compound & space group & case & method & remark & effective mass of electrons [mₑ] \\
\hline
Cd7S3Se2Te2 & Imm2, orthorhombic & +0.5% biaxial strain parallel to (010) & DFT (PBE) & - & 0.06 \\
CdZn5S6 & P3m1, trigonal & under 0.5 GPa pressure & DFT (r2SCAN) & - & 0.20 \\
Cs2Ge2Cl3Br3 & Cm, monoclinic & under 0.5 GPa pressure & r2SCAN+D3(BJ) & - & 0.14 \\
CdMnSe2 & Cm, monoclinic & ε = +2.25% along [001], all other strain components zero & DFT (r2SCAN) & - & 0.18 \\
SbNb2PO10 & Pm, monoclinic & - & DFT (r2SCAN) & - & 0.75 \\
Bi2S3 & - & sheet, +2% biaxial strain in its plane & DFT (PBEsol) & - & 0.14 \\
β-NaFeO2-type zinc germanium nitride & - & ε_biax = +2% in the (001) plane, all other strains zero & PBE+D3 & - & 0.15 \\
Zn2SSe & P-4m2, tetragonal & ε_biax = +1.5% in the (001) plane, all other strains zero & DFT (PBE) & - & 0.12 \\
Zr3SiO8 & P-43m, cubic & under uniaxial strain of +3.6% in the [110] direction & DFT (r2SCAN) & - & 2.78 \\
Hf2ZrGeO8 & P2 & - & DFT (PBEsol) & - & 1.05 \\
SrSnTi2O6 & Amm2, orthorhombic & - & SCAN & - & 0.90 \\
HfSeS & P3m1, trigonal & - & PBE+D3(BJ) & - & 0.50 \\
ferroelectric lithium niobate & R3c, rhombohedral & -1.5% biaxial strain parallel to (11-20) & DFT (PBEsol) & doubtful & 1.22 \\
ScGa3O6 & Cm & - & TPSS & - & 0.29 \\
sodium lanthanum oxide & R-3m, rhombohedral & - & DFT-LDA & - & 0.46 \\
Sn2GeSi3N8 & Pm, monoclinic & under uniaxial strain of +1.2% in the [001] direction & DFT (PBE) & - & 0.32 \\
NaLaSn2O6 & Amm2 & - & DFT (PBEsol) & - & 0.22 \\
GaAl3S6 & Cm, monoclinic & - & mBJ & - & 0.56 \\
Mo2S3Se & P3m1, trigonal & under uniaxial strain of +3.6% in the [1-100] direction & PBE+D3(BJ) & - & 0.62 \\
ScPb2TaO6 & Pmm2, orthorhombic & under uniaxial strain of -1% in the [100] direction & mBJ & - & 0.39 \\
α-BiB3O6 & C2 & +0.75% biaxial strain in the (100) plane & DFT (PBEsol) & - & 0.96 \\
Hf2TiSiO8 & I-4m2, tetragonal & - & DFT (PBE) & - & 1.70 \\
yttrium tantalate & I41md, tetragonal & - & DFT (r2SCAN) & - & 1.07 \\
chromium vanadate-III & - & +2.4% biaxial strain parallel to (010) & DFT (PBEsol) & not the ground state; doubtful & 0.98 \\